H in place of one Si atom in the top plane of the Si-terminated C54-TiSi2(111) surface, axes a < b < c, H sits at the side of the vacancy, whose formation is included; rev-vdW-DF2 (remark: this method missed its lab check on pure metals; the clean surface is partly reconstructed); substitution energy (H taken from gaseous ½ H2, Si returned to solid Si): 0.13 eV; segregation energy (from the like site 4.4 Å deep, negative if this site is favored): -1.74 eV